Formula	Symmetry	Case	Functional	Result
ZrOS	#166	-	HSE06 hybrid DFT	calculated Eg 3.25 eV
PdHgCs2F6	#139	non-spin-polarized	r2SCAN meta-GGA	formation energy -2.16 eV/atom
C4H2O2SCl2	#15	-	r2SCAN+D4	D_calc 1.86 g/cm^3; energy above the lowest-energy combination of other phases 406 meV per atom
Al3Ga2ZnGd3	#189	-	r2SCAN meta-GGA	bulk modulus K 74 GPa